Calculated properties

Formula	System	Theory	Remark	¹⁷O isotropic hfcc [MHz]	Principal ¹⁷O hyperfine coupling constant of smallest magnitude [MHz]	Intermediate-magnitude ¹⁷O A-tensor principal component [MHz]	¹⁷O hyperfine principal value (largest in magnitude) [MHz]
InGaZnO$_4$ quenched into the amorphous state at 270 K ps⁻¹	O atom (neighbours Ga at 1.92 Å (which has 6 O), In at 2.05 Å (5 O), Zn at 2.10 Å (5 O), In at 2.34 Å (5 O); 3.54 Å from the defect) at an O vacancy (charge +1; the missing O was bonded to 3 In and 1 Ga; nearest metals In at 2.1 Å, In at 2.3 Å, Ga at 2.7 Å, In at 2.8 Å and In at 3.6 Å)	DFT (r2SCAN)	not checked against measurements; a learned potential made the glass; it may ionize in a larger cell; this form is never the stable one in HSE06	-46.6	-38.7	-38.9	-62.1